1. alpha-quartz SiO2 (P3_221), Zr substitutional on Si adjacent to a Zr substitutional on Si, charge +1, spin 1/2, about C1 symmetry, nucleus: Si with 4 O at 1.61 Å, 4.24 Å from the atom with the most spin: DFT-HSE06 Voronoi atomic spin population ρ 0.000 electrons